Formula; Space group; Case; Theory; Remark; Heat of formation [eV atom⁻¹]; measured
scheelite HfGeO4; -; -; SevenNet-0 (machine-learned potential); -; -2.6; -
Nb2Hf4CN5; #164; -; LDA; -; -1.7; -
Co2WHfSi2; #26; -; AM05; doubtful: it includes the strain energy of another functional's geometry; -0.7; -
rutile HfO2; -; -; GGA-PBE; -; -3.5; HfO2 (phase not stated): formation enthalpy = -1114 kJ/mol (298 K)
CaSiTe3; #160; -; optB88-vdW; -; -0.4; -
Hf6Co3NiSi6; Cm; -; GGA-PBEsol; -; -0.9; -
Hg2AsI; R3m; sheet, 1 layer; PET-MAD-S 1.6 (machine-learned potential); doubtful: it includes the strain energy of another functional's geometry; -0.1; -
SnGe2SeTe2; P3m1; -; PET-OMAD-S (machine-learned potential); -; -0.2; -